Calculated properties

1. rhombohedral ZrS2 [R-3m], biaxially strained by -1% in the (0001) plane: rVV10 energy relative to the unstrained structure 2.263 meV per atom, ⟨σ_∥⟩ (tension positive) -1.580 GPa
2. rutile SnO2 [P42/mnm], ε_[001] = -2%, uniaxial: r²SCAN energy relative to the unstrained structure 5.407 meV per atom, stress along the uniaxial loading direction (positive for tension) -6.995 GPa
3. rhombohedral CdHgZn2S4 [R3m], ε_[11-20] = -3%, uniaxial: LDA energy relative to the unstrained structure 4.111 meV per atom, stress along the uniaxial loading direction (positive for tension) -2.031 GPa
4. orthorhombic Sn7C [Pmm2], ε_[001] = +0.75%, uniaxial: SevenNet-l3i5 (machine-learned potential) energy relative to the unstrained structure 0.128 meV per atom, stress along the uniaxial loading direction (positive for tension) 0.185 GPa
5. trigonal In4NPAs2 [P3m1], +3% (10-10) biaxial strain, out-of-plane dimension fixed: GFN1-xTB (tight binding) energy relative to the unstrained structure 17.20 meV per atom, ⟨σ_∥⟩ (tension positive) 3.445 GPa
6. tetragonal SnSi7 [I-42m], -3% (001) biaxial strain, out-of-plane dimension fixed: MACE-MPA-0 (machine-learned potential) energy relative to the unstrained structure 23.59 meV per atom, ⟨σ_∥⟩ (tension positive) -5.991 GPa
7. orthorhombic Si7C [Pmm2], ε_[010] = -2.4%, uniaxial: GFN1-xTB (tight binding) energy relative to the unstrained structure 5.306 meV per atom, stress along the uniaxial loading direction (positive for tension) -3.778 GPa
8. LiHSe [Cc], +1.6% uniaxial strain along [001], other dimensions held: optB88-vdW energy relative to the unstrained structure 0.442 meV per atom, stress along the uniaxial loading direction (positive for tension) 0.512 GPa
9. montroydite (HgO), shear strain of +1.12% between the [100] and [001] directions: LDA energy relative to the unstrained structure 0.057 meV per atom, stress in shear 0.106 GPa
10. monoclinic HfZrS4 [P2/m], -2.4% (001) biaxial strain, out-of-plane dimension fixed: rev-vdW-DF2 energy relative to the unstrained structure 8.585 meV per atom, ⟨σ_∥⟩ (tension positive) -2.692 GPa
11. rhombohedral LiSc2TaO6 [R3], +2.25% (0001) biaxial strain, out-of-plane dimension fixed: WC energy relative to the unstrained structure 12.23 meV per atom, ⟨σ_∥⟩ (tension positive) 7.356 GPa
12. monoclinic MgCd5S6 [Cm], -3.6% (010) biaxial strain, out-of-plane dimension fixed: PBEsol energy relative to the unstrained structure 28.52 meV per atom, ⟨σ_∥⟩ (tension positive) -5.579 GPa
13. cubic Ca2Ge, biaxially strained by +0.75% in the (001) plane: PET-OMat-S (machine-learned potential) energy relative to the unstrained structure 0.869 meV per atom, ⟨σ_∥⟩ (tension positive) 0.593 GPa
14. rhombohedral Mg2Cd3SSe4 [R3m], biaxially strained by +1.5% in the (0001) plane: PBEsol energy relative to the unstrained structure 3.212 meV per atom, ⟨σ_∥⟩ (tension positive) 1.281 GPa
15. rhombohedral AcKSe2 [R-3m], biaxially strained by -3% in the (0001) plane: PBEsol energy relative to the unstrained structure 13.68 meV per atom, ⟨σ_∥⟩ (tension positive) -2.236 GPa
16. monoclinic Li2PbGeS3Se [Cm], biaxially strained by +2% in the (010) plane: LDA energy relative to the unstrained structure 4.005 meV per atom, ⟨σ_∥⟩ (tension positive) 1.512 GPa
17. orthorhombic GeSi3 [Pmma], uniaxially strained by +2% along [100], zero transverse strain: GFN1-xTB (tight binding) energy relative to the unstrained structure 3.956 meV per atom, stress along the uniaxial loading direction (positive for tension) 2.750 GPa
18. trigonal SrMg2As2 [P-3m1], ε_[0001] = +3%, uniaxial: PET-OMAD-S (machine-learned potential) energy relative to the unstrained structure 4.805 meV per atom, stress along the uniaxial loading direction (positive for tension) 2.116 GPa
19. orthorhombic Sc3NiCu2 [Cmmm], biaxially strained by -3% in the (001) plane: r²SCAN (remark: doubtful) energy relative to the unstrained structure 13.70 meV per atom
20. trigonal ZrTiS4 [P-3m1], biaxially strained by -2.25% in the (0001) plane: r²SCAN+D3(BJ) energy relative to the unstrained structure 12.64 meV per atom, ⟨σ_∥⟩ (tension positive) -4.283 GPa
21. GaBP2 [P3m1], +2% uniaxial strain along [1-100], other dimensions held: MS-PBEl (remark: doubtful: the cells may differ in a second way, such as a distortion that only some of them made, so their differences needn't come from the stated change) energy relative to the unstrained structure 3.520 meV per atom, stress along the uniaxial loading direction (positive for tension) 3.908 GPa
22. tetragonal In4SbPBi2 [I-4], biaxially strained by +1% in the (001) plane: r²SCAN+rVV10 energy relative to the unstrained structure 1.215 meV per atom, ⟨σ_∥⟩ (tension positive) 0.575 GPa
23. rhombohedral RaSrSTe [R3m], ε_[0001] = +3%, uniaxial: PET-MAD-S 1.6 (machine-learned potential) energy relative to the unstrained structure 3.106 meV per atom, stress along the uniaxial loading direction (positive for tension) 0.989 GPa
24. rhombohedral Ga3AlAs3Sb [R3m], shear strain of +3.6% between the [0001] and [1-100] directions: r²SCAN energy relative to the unstrained structure 3.782 meV per atom, stress in shear 1.399 GPa